unimolecular decomposition of the free CoF4 cation to F + CoF3⁺ | ωB97M-V//ωB97X-D3(BJ) (remark: not checked against measurements; the double hybrid and the other functionals disagree; a ground state's spin is unsure) | fragmentation energy at 0 K 0.68 eV
solid Ta4Cl16F4, molecular crystal, space group I-4, 1 formula unit per primitive cell | rev-vdW-DF2 | mass density 3.568 g/cm^3 | lattice constant a 12.574 Å | lattice constant c 8.048 Å | lowest zone-center optical phonon frequency 27 cm⁻¹
S-substitutional C in freestanding ML GaS | r2SCAN+rVV10 (remark: such values missed their lab check) | (0/-1) defect level above the top of the valence band 1.44 eV | (0/-1) defect level below the bottom of the conduction band 1.37 eV | charge-state transition energy E(0/-1) on the absolute vacuum scale -5.05 eV | (-1/-2) defect level above the top of the valence band 3.44 eV | (-1/-2) defect level below the bottom of the conduction band -0.63 eV | charge-state transition energy E(-1/-2) on the absolute vacuum scale -3.06 eV
clean α-Al2O3(0001), N atom (bonded to 2 C and Zr) of intact adsorbed Zr(NMe2)4, coverage 0.73 per nm² | r2SCAN on r2SCAN+rVV10 geometries | ground-state Bader charge of N -1.24 e | q_Bader(N) with the core hole (hole charge included) -1.19 e | increase in the adsorbate's Bader electron population with the core hole (an overestimate of the charge transfer) 0.19
hydroxylated (-111) face of monoclinic-phase HfO2 with singly coordinated OH at 2.3 nm⁻² and bridging OH at 2.3 nm⁻², band of the rock of CH3 bonded to Si (mixed with the antisymmetric Si-C stretch of CH3 bonded to Si; the 3rd highest in wavenumber of 3 such; 3 modes per cell) at the reacting site after the step O-H* + SiMe3(NMe2) → O-SiMe3* + HNMe2, 1.3 nm² cell | rev-vdW-DF2 (remark: not checked against measurements; the product may have lower forms) | per-cell infrared absorption intensity for light polarized normal to the surface 0.4 km/mol
gas-phase dissociative ionization e⁻ + Ru(OMe)3 → Ru(OMe)2 + OCH3⁺ (rearranged) + 2 e⁻ | ωB97M-V//ωB97X-D3(BJ) (remark: not checked against measurements) | minimum energy thermochemically required for the reaction at 0 K 9.93 eV
Si(111), with one H on each top Si atom, etch step (*Si)SiI3 + I(g) → *Si• + SiI4(g) (I• breaking the last Si-Si back bond), 1.15 nm² cell | rev-vdW-DF2//r2SCAN+rVV10 (remark: r2SCAN+rVV10 missed its lab check on barriers; a lower path may exist; its electronic state is in doubt; semilocal DFT tends to lower or remove radicals' barriers) | forward activation barrier starting from the adsorbed reactant 1.01 eV | reverse barrier from the adsorbed products 1.00 eV
amorphous In-Zn oxide (In:Zn = 1:2), O atom (bonded to 1 In and 3 Zn; 3.67 Å from the defect) at an O vacancy (charge +2; the missing O was bonded to 3 In and 2 Zn; nearest metals Zn at 2.2 Å, In at 2.4 Å, In at 2.4 Å, Zn at 2.4 Å and In at 2.6 Å) | LAK on r2SCAN geometries (remark: such values missed their lab check; a learned potential made the glass) | C_Q(¹⁷O) 2.11 MHz
substitutional B at the Nb site 4.1 Å below the Si-terminated NbSi2(10-12) surface, B relaxes off the site | r2SCAN+rVV10 on rescaled rev-vdW-DF2 geometries (remark: the same calculation in rev-vdW-DF2 missed its lab check on pure metals; metastable, as the impurity lies lower away from the site) | substitution energy E_sub with BH3 gas minus 3/2 H2 as the B reservoir and solid Nb as the Nb reservoir 4.22 eV
Σ11 (77-1)/(-5-57)[1-10] asymmetric tilt grain boundary in fcc Ag | LAK + Landauer transport (remark: the same calculation in r2SCAN missed its lab check; a lower structure may exist) | specific resistance 0.168 fΩ m² | mean probability of electron backscattering into the (77-1) grain for incidence from that grain 14.8 % | mean probability of electron backscattering into the (-5-57) grain for incidence from that grain 11.1 % | areal Landauer conductance 0.7716 ×10¹⁵ S/m²
ZB ZnS(110) at a coverage of 1 H2S per top-layer Zn (2/3 as H2S*, 1/3 as SH* + H*), band of the S-H stretch of SH2 bonded to Zn (mixed with the S-H stretch of SH bonded to Zn; the highest in wavenumber of 6 such; one mode per cell), 1.2 nm² cell | DFT-PBEsol | ω_harm 2574 cm⁻¹
non-crystalline In–Ga–Zn oxide with [In]:[Ga]:[Zn] = 10:1:1, Ga atom (bonded to 4 O; 3.64 Å from the defect) at interstitial H (charge +1; as a hydroxyl; nearest metals In at 2.5 Å, In at 2.7 Å, Zn at 2.7 Å, In at 2.9 Å and In at 3.1 Å) | DFT-r2SCAN (remark: not checked against measurements; a learned potential made the glass; without the cell's charged background, about 0.2 eV higher per unit of positive charge; with the core hole its sign may differ) | initial-state Ga 1s core-level shift (CLS) from the mean Ga binding energy in the defect-free film -0.16 eV | initial-state ΔBE(Ga 1s) vs. the same atom without the defect 0.03 eV
the gas-phase reaction WCl6 + HF → WFCl5 + HCl | ωB97M(2)//PBE0-D3(BJ) (remark: not checked against measurements; the barrier from the reactants' complex may be much higher) | Δ‡H (one step, 298 K, from separated reactants) 83.8 kJ mol⁻¹
clean Co(0001), Cl atom (bonded to 3 Co of the surface) of reacted AlMe2Cl (split into CH3Al (on Co), CH3 (on Co) and Cl (on Co)), coverage 1.19 per nm² | PBEsol ΔSCF on r2SCAN+rVV10 geometries (remark: not checked against measurements; other products may be lower) | core-level Cl 2p3/2 binding-energy shift (relative to Cl bonded to Al in gaseous AlMe2Cl, after adding the adsorbate-free surface's work function) -1.50 eV
vacant O site near the junction of Si4O5N2 with the (001) surface of Si, 3.4 Å into the amorphous Si4O5N2 from interface 2, at a site bonded to 2 Si | TASK (remark: one site in one model; one charge is only metastable; the same calculation in HSE06 missed its lab check) | Et − Ev (+2/+1), Si -0.37 eV | Et − Ev (+2/0), Si -0.98 eV | Et − Ev (+1/0), Si -1.60 eV
short-circuited NiSi2(001)/AlN(0001)/NiSi2(001) capacitor with a wurtzite film and Si-terminated electrodes, 8 cation planes thick, fluorite-type NiSi2 strained to fit the film, abrupt single-domain model, planes counted from the interface that the polarization points away from | r2SCAN+rVV10 (remark: not checked against measurements; an electrode reconstructed) | LDOS at EF (cation plane 1) 0.0027 per eV per cation | LDOS at EF (cation plane 2) 0.00027 per eV per cation | LDOS at EF (cation plane 3) 3.1e-05 per eV per cation | LDOS at EF (cation plane 4) 6.7e-06 per eV per cation | LDOS at EF (cation plane 5) 1.7e-05 per eV per cation | LDOS at EF (cation plane 6) 0.00014 per eV per cation
acid dissociation [B(HO2)(OH)3]⁻ ⇌ [B(O2)(OH)3]²⁻ + H⁺ in aqueous solution, ligand, in any protonation state: peroxide | ωB97M-V/SMD//B3LYP-D4 with no outer waters and a literature proton hydration energy (remark: this method missed its lab check; the method's mean absolute error on like measurements is 4.1 log units) | pKa (25 °C) 22.6 | standard Gibbs free energy change for the reaction at 25 °C 129.0 kJ mol⁻¹
the gas-phase dissociation TiCpBr2⁻ → TiCpBr⁻ + Br | ωB97M-V//ωB97X-D3(BJ) (remark: not checked against measurements; a ground state's spin is unsure) | fragmentation energy at 0 K 4.81 eV
hydroxylated (101) face of α-cristobalite SiO2 with 4.9 OH nm⁻² present as single silanols, band of the bend of CH bonded to two C and Hf (mixed with the C-C stretch of CH bonded to two C and Hf; O-C stretch of CH3 bonded to O; the 2nd highest in wavenumber of 5 such; 6 modes per cell) at the reacting site after the step O-H* + Hf(MeCp)2Me(OMe) → O-Hf(MeCp)2(OMe)* + CH4, 1.6 nm² cell | DFT-PBEsol (remark: not checked against measurements; the product may have lower forms) | per-cell infrared absorption intensity for light polarized normal to the surface 63 km/mol
zinc-blende gallium antimonide, P_{Sb}, neutral | r2SCAN + T-matrix and Boltzmann transport (remark: this method missed its lab check) | lattice thermal conductivity at 300 K for a defect concentration of 1 × 10¹⁷ cm⁻³ 36.2 W/m·K | lattice thermal conductivity at 300 K for a defect concentration of 1 × 10¹⁸ cm⁻³ 36.1 W/m·K | 300 K lattice thermal conductivity at a defect density of 1E19 cm-3 34.6 W/m·K | κ_latt(300 K) at a defect concentration of 1×10²⁰ cm⁻³ 26.1 W/m·K | lattice thermal conductivity at 300 K for a defect concentration of 1 × 10²¹ cm⁻³ 11.3 W/m·K
reaction 3 Ir(CH2CHCH2)(CO)3(g) + 5 SiH3N(CH3)2(g) → Ir3Si5(s) + 3 CH3CHCH2(g) + 5 CH3NCH2(g) + 9 CO(g) + 17/2 H2(g) | optB88-vdW//rev-vdW-DF2 (remark: this method missed its lab check, putting depositions too far uphill) | ΔE_elec of reaction 6.12 eV | Gibbs free energy of reaction at 200 °C and 1 bar partial pressure of each gas -6.18 eV | Gibbs free energy of reaction at 300 °C and 1 bar partial pressure of each gas -8.44 eV | Gibbs free energy of reaction at 400 °C and 1 bar partial pressure of each gas -10.70 eV
ThCr2Si2-type As2BaRh2, r2SCAN structure | PBEsol + Boltzmann transport with a constant relaxation time (remark: the same calculation in r2SCAN missed its lab check on Hall coefficients for a constant mean free path; the mean Hall coefficient's sign depends on the scattering that is assumed) | ordinary Hall coefficient for B ∥ a and ωcτ ≪ 1 at 295 K (RH < 0 for electrons) 0.015 ×10⁻¹⁰ m³/C | ordinary weak-field Hall coefficient at 295 K with the field along the c axis (negative for electron-like carriers) 0.507 ×10⁻¹⁰ m³/C | direction-averaged ordinary low-field Hall coefficient RH at 295 K (negative for electrons) 0.179 ×10⁻¹⁰ m³/C
non-crystalline In–Ga–Zn oxide with [In]:[Ga]:[Zn] = 2:3:1, O atom (bonded to 1 In and 2 Ga; 3.87 Å from the defect) at interstitial H (charge -1; as a hydroxyl; nearest metals Zn at 2.4 Å, In at 2.5 Å, In at 2.5 Å, In at 2.6 Å and In at 2.9 Å) | DFT-r2SCAN (remark: such values missed their lab check; a learned potential made the glass; metals trap two of the electrons, and in HSE06 such forms are almost never as stable as charge +1; includes a lasting rearrangement of the glass) | C_Q(¹⁷O) 5.69 MHz | quadrupolar asymmetry parameter ηQ 0.27
tetragonal GeSi3 in P-4m2, Zn_{i}, an ordered alloy | DD-RSH-CAM (remark: a further charge may be stable; a charge may not be stable; a lower state may be missing; this method missed its lab check) | most positive thermodynamically stable charge state 2 e
slab model of the tetragonal Hf0.5Zr0.5O2 (112) surface (P42/nmc, free-standing, 16 cation layers), indexed on a 3.6 × 3.6 × 5.2 Å cell, Hf and Zr in alternate planes, bare | r2SCAN on r2SCAN+rVV10 geometries (remark: not checked against measurements; it may have no barrier to the lower form; only metastable) | γ_surf (mean of both faces) 1.66 J m-2 | energy with respect to the bulk monoclinic (P21/c) phase 352.0 meV per cation | absolute value of the vacuum-level discontinuity across the film 0.01 eV
In2O3 (amorphous), O atom (neighbours In at 2.07 Å (which has 5 O), In at 2.17 Å (6 O), In at 2.24 Å (6 O); 2.66 Å from the defect) at an O vacancy (charge +2; the missing O was bonded to 4 In; nearest metals In at 2.1 Å, In at 2.2 Å, In at 2.3 Å, In at 2.7 Å and In at 3.5 Å) | r2SCAN with half a core hole (remark: such values missed their lab check; a learned potential made the glass; the structure isn't a minimum in HSE06; includes a lasting rearrangement of the glass) | shift in the O K-edge absorption threshold with respect to the same atom without the defect -0.68 eV | centre-of-gravity shift of the O K-edge absorption spectrum with respect to the same atom in the defect-free cell -0.31 eV
the reaction CH3O* → HCHO* + H* on Ru(10-15) | harmonic transition-state theory on optB88-vdW//rev-vdW-DF2 (remark: the same calculation in rev-vdW-DF2 missed its lab check on barriers) | log10 k_fwd (s⁻¹) at 200 °C 6.9 | log10 k_fwd (s⁻¹) at 300 °C 7.9 | log10 k_fwd (s⁻¹) at 400 °C 8.5 | 300 °C reverse rate constant per site at unit coverages, log10(k/s⁻¹) 6.6
L12 Al3Lu in Pm-3m | LAK (remark: not checked against measurements) | G/A (ballistic) across (001) 0.573 ×10¹⁵ S/m² | G/A (ballistic) across (110) 0.566 ×10¹⁵ S/m² | G/A (ballistic) across (111) 0.541 ×10¹⁵ S/m² | ⟨G/A⟩ in the ballistic limit, averaged over all plane normals 0.563 ×10¹⁵ S/m²
CH3CCH adsorbed on Ni(111) | rev-vdW-DF2 (remark: this method missed its lab check on binding energies) | ΔG_ads (harmonic approximation, 200 °C, 10 Pa) -1.43 eV | ΔG_ads (harmonic approximation, 300 °C, 10 Pa) -1.17 eV | ΔG_ads (harmonic approximation, 400 °C, 10 Pa) -0.91 eV
Bi-doped SiGe (F-43m, 2.2×10²⁰ cm⁻³, 0.926% of Ge sites substituted), ordered alloy, periodic array of neutral dopants, at the undoped r2SCAN lattice, no spin-orbit coupling | TASK on r2SCAN geometries (remark: the same calculation in HSE06 missed its lab check) | calculated doping-induced band gap change between the host-like band edges -0.032 eV
polar orthorhombic (Pca21) HfO2 with Gd on 12.5% of the cation sites and compensating vacancies on 3.12% of the O sites, (111) film at +2% biaxial strain, one quasi-random Hf28Gd4O62 cell | DFT-r2SCAN (remark: not checked against measurements; the polar phase is strongly distorted) | lattice parameter a 5.303 Å | lattice constant b 5.151 Å | c-axis lattice constant 5.147 Å
the aqueous cleavage of the Si-O bond of Si(CH3)3-OSi(OH)3 (a cluster model of a silylated oxide or low-k film) by HF2⁻ with NH4⁺, 3 further explicit waters, etchant at 1 mol/L, its parts already together, direct path with no adduct | LC-ωPBE-D3(BJ)/SMD//B3LYP-D4 (remark: this method missed its lab check) | ΔG(separated reactants → reactant complex) at 25 °C 16.6 kJ mol⁻¹ | ΔG‡ relative to separated reactants (Si-F forming, Si-O breaking, H transfer, 25 °C) 81.5 kJ mol⁻¹ | Gibbs free energy of the product complex relative to the separated reactants at 25 °C 23.7 kJ mol⁻¹